aqueous-phase scission of the silicon–tin bond in SiH$_{3}$-SnH$_{3}$ (a molecular model for SiGeSn) by the HF$_{2}$⁻ ion, 3 extra explicit H2O, [etchant] = 1 M, associative pathway; ωB97M-V/SMD//B3LYP-D4 (remark: this method missed its lab check; the change with temperature is unreliable); Gibbs free energy barrier at 80 °C (largest rise from the reactants or any preceding minimum): 68.3 kJ/mol; log10 of the per-bond transition state theory rate in s⁻¹ at 80 °C in 1 M etchant: 2.8
amorphous In-Zn oxide (In:Zn = 2:1), O atom (bonded to 4 In; 3.24 Å from the defect) at an O vacancy holding one H (charge -1; as H on metal; the missing O was bonded to 3 In; nearest metals In at 2.0 Å, In at 2.0 Å, In at 2.2 Å, In at 3.3 Å and In at 3.8 Å); LAK on r2SCAN geometries (remark: such values missed their lab check; a learned potential made the glass; the structure isn't a minimum in HSE06; it may ionize in a larger cell; metals trap two of the electrons, and in HSE06 such forms are almost never as stable as charge +1; includes a lasting rearrangement of the glass); C_Q(¹⁷O): 2.06 MHz
zinc-blende GeSi in F-43m, Ta on Si's site, ordered model, charge +1, Ta relaxed off the site, like an interstitial beside a vacancy, no free-carrier scattering, 1e20 defects/cm³; r2SCAN + T-matrix and Boltzmann transport (remark: this method missed its lab check on dopants that give free carriers; the real, disordered material conducts heat much less well); thermal conductivity (lattice part, 200 K): 38.2 W/mK; thermal conductivity (lattice part, 400 K): 22.8 W/mK; thermal conductivity (lattice part, 600 K): 17.7 W/mK
cobalt disilicide in Fm-3m, Li diffusing by the vacancy mechanism, Si-site substitutional–vacancy pair, vacancy also on the Si site; PBEsol on r2SCAN geometries (remark: the same calculation in r2SCAN missed its lab check; an upper bound; a lower path may be missing); extrinsic diffusion activation energy (fixed vacancy concentration): 1.45 eV
YHg$_{3}$ in P6$_{3}$/mmc, structure optimized with r2SCAN; r2SCAN meta-GGA; ballistic conductance per unit area across the (0001) plane: 0.522 ×10¹⁵ S/m²; ballistic conductance per unit area across the (10-10) plane: 0.533 ×10¹⁵ S/m²; ballistic conductance per unit area across the (11-20) plane: 0.551 ×10¹⁵ S/m²; ballistic conductance per unit area across the (10-11) plane: 0.541 ×10¹⁵ S/m²
iridium monosilicide in Pnma, bound N–vacancy pair, with the vacancy on the Si site,; r2SCAN meta-GGA (remark: not checked against measurements); log₁₀(N$_{vac}$/N$_{host}$) for a trapped N fraction of 0.5 at T = 100 °C: -14.4; log₁₀(N$_{vac}$/N$_{host}$) for a trapped N fraction of 0.5 at T = 400 °C: -8.3; log₁₀(N$_{vac}$/N$_{host}$) for a trapped N fraction of 0.5 at T = 800 °C: -5.5
the gas-phase dissociative electron attachment e⁻ + iPr-fmd → (CH3)2CHNCNCH(CH3)2⁻ + H, parent molecule: the neutral radical of the N,N'-diisopropylformamidinato ligand; ωB97M-V//ωB97X-D3(BJ) (remark: not checked against measurements); 0 K thermochemical limit for the reaction: 1.91 eV
molybdenum in Im-3m, Hf solute; r2SCAN meta-GGA (remark: this method missed its lab check on differences between solutes); equilibrium activation enthalpy of vacancy-assisted diffusion, with its most stable site as the zero of energy: 4.44 eV
pristine Ru(0001), reaction [C4H7O]* + MoCl5 → Cl* + [C4H7O]MoCl4* at a full inhibitor layer of butanal (bound by butanal → C4H7O* + ½ H2; 3.8 per nm²), lateral cell area 1.57 nm², under 10 Pa of gas; transition-state theory on r2SCAN+rVV10 (remark: not checked against measurements; from a constrained structure, not a true saddle; the adsorbed precursor is ionized, so this holds only at about one per cell; the rate leaves out the wait in a deeper state, so may be far too fast; the top may be a constrained point on the way into the layer; with estimated vibrations); log10 of the net turnover frequency in s⁻¹ at 250 °C, neglecting competing reactions: 4.1; log10 of the net turnover frequency in s⁻¹ at 400 °C, neglecting competing reactions: 4.1; log10 of the net turnover frequency in s⁻¹ at 550 °C, neglecting competing reactions: 4.0
isolated Rb⁰–Ba⁰ atom pair, lowest state found, E(AB) − E(A) − E(B); scalar-relativistic ωB97M-V (remark: not checked against measurements); potential energy of interaction with the atoms 2.4 Å apart: 3.778 eV; potential energy of interaction with the atoms 2.6 Å apart: 2.358 eV; potential energy of interaction with the atoms 2.8 Å apart: 1.579 eV; potential energy of interaction with the atoms 3 Å apart: 1.125 eV; potential energy of interaction with the atoms 3.25 Å apart: 0.783 eV; potential energy of interaction with the atoms 3.5 Å apart: 0.460 eV
niobium disilicide in P6$_{2}$22, N on the Si site (N$_\text{Si}$); RPBE (remark: not checked against measurements); ΔE$_{f}$ relative to the most stable N site (Nb-rich limit set by E$_{f}$ = 0 for a native defect): 0.22 eV; ΔE$_{f}$ relative to the most stable N site (Si-rich limit set by E$_{f}$ = 0 for a native defect): 3.10 eV; E$_{f}$ − E$_{f}$,min for N sites at mid-range chemical potentials: 1.27 eV
amorphous InGaZnO4, O atom (bonded to 1 In and 2 Ga; 2.78 Å from the defect) at an O vacancy holding one H (charge -1; as H on metal; the missing O was bonded to 3 In and 1 Zn; nearest metals Zn at 1.7 Å, In at 2.0 Å, In at 2.3 Å, In at 2.3 Å and Zn at 3.0 Å); r2SCAN meta-GGA (remark: not checked against measurements; a learned potential made the glass; it may ionize in a larger cell; metals trap two of the electrons, and in HSE06 such forms are almost never as stable as charge +1; without the cell's charged background, about 0.2 eV higher per unit of positive charge; with the core hole its sign may differ); O 1s XPS binding energy shift (initial-state approximation) referenced to the mean of all O sites in the defect-free film: -0.23 eV; change in the atom's initial-state O 1s binding energy on introducing the defect: 0.05 eV